Computed values

gas-phase dissociation EtCOMe⁺ → CH3CH2CO + CH3⁺, parent molecule: 2-butanone | ωB97M-V//ωB97X-D3(BJ) (remark: not checked against measurements) | dissociation energy (T = 0 K): 3.95 eV